Simulation summary

MACE-MPA-0 (machine-learned potential) run on rhombohedral GaAlO3 (gallium aluminum oxide) [R-3, #148], neutral gallium vacancy (V_Ga), 40-site supercell, all Δμ = 0 relative to the elemental phases finished: formation energy E_f = 8.85 eV
GFN1-xTB (tight binding) run on silicon-III, neutral vacancy (V_Si), 32-site supercell, all Δμ = 0 relative to the elemental phases finished: formation energy E_f = 1.33 eV; vs experimental value: Si (Fd-3m): vacancy formation energy = 3.6 eV (error 0.5 eV)
r²SCAN run on orthorhombic TaReS2Te2 [Imm2, #44], neutral sulfur vacancy (V_S) (next to 2 Re and 1 Ta), 24-site supercell, all Δμ = 0 relative to the elemental phases finished: formation energy E_f = 3.84 eV
GGA-PBEsol run on tetragonal Ba5Si3 (barium silicide) [P4/ncc, #130], neutral silicon vacancy (V_Si) (next to 9 Ba), Si-rich case, periodic cell with 32 atoms finished: formation energy E_f = 1.51 eV
LDA run on monoclinic Ge2SiN4 [Cc, #9], neutral silicon vacancy (V_Si), 28-site supercell, all Δμ = 0 relative to the elemental phases (remark: doubtful: it includes the strain energy of another functional's geometry) finished: formation energy E_f = 10.77 eV
LDA run on MgMnTi2O6 [R3], neutral Ti-on-Mn antisite, 40-atom cell, from the pure elements (remark: doubtful: it includes the strain energy of another functional's geometry) finished: formation energy E_f = -2.11 eV
GGA-PBEsol run on t-hafnia, neutral oxygen vacancy (V_O), O-rich chemical potentials, 24 atoms per supercell, biaxial ε_∥ = +3% in (001) finished: formation energy E_f = 6.35 eV
GGA-PBEsol run on hexagonal ReB2 [P63/mmc], neutral O interstitial, 24-atom cell, Re-rich finished: formation energy E_f = 3.39 eV
GGA-PBE run on GaAlS3 [C2/m], neutral Ga-on-Al antisite, 30-atom cell, from the pure elements finished: formation energy E_f = 1.28 eV
PBEsol+D3 run on tetragonal KCdSb (potassium cadmium antimonide) [P4/nmm, #129], neutral antimony antisite on the cadmium site (Sb_Cd), 24-site supercell, all Δμ = 0 relative to the elemental phases (remark: doubtful: it includes the strain energy of another functional's geometry) finished: formation energy E_f = 1.08 eV
r²SCAN run on tetragonal YPtGa3 intermetallic [I-4m2, #119], neutral platinum vacancy (V_Pt), 25-site supercell, all Δμ = 0 relative to the elemental phases finished: formation energy E_f = 1.96 eV
PET-OMat-S (machine-learned potential) run on hexagonal Cu3Ga intermetallic [P63/mmc, #194], neutral gallium vacancy (V_Ga), Ga-rich case, periodic cell with 24 atoms finished: formation energy E_f = 1.47 eV
MACE-MPA-0 (machine-learned potential) run on VCr2SeSTe4, neutral V-on-Cr antisite (6-fold site) in a sheet, 27-atom cell, from the pure elements (remark: not the ground state) finished: formation energy E_f = -0.59 eV
PET-OMat-S+D3(BJ) (machine-learned potential) run on monoclinic AgInI4 (silver indium iodide) [P2/m, #10], neutral iodine vacancy (V_I) (next to 1 Ag and 2 In), 24-site supercell, all Δμ = 0 relative to the elemental phases finished: formation energy E_f = 1.92 eV
SevenNet-l3i5 (machine-learned potential) run on GeSi4C [Imm2], neutral H interstitial, 30-atom cell, from the pure elements (remark: doubtful: it relaxed to a cell whose proportions differ from the given one's by over 8%) finished: formation energy E_f = 0.04 eV
SevenNet-l3i5 (machine-learned potential) run on rhombohedral InAl3O6 (indium aluminum oxide) [R3, #146], neutral indium antisite on the aluminum site (In_Al) (site 1 of 3), 40-site supercell, all Δμ = 0 relative to the elemental phases finished: formation energy E_f = 4.75 eV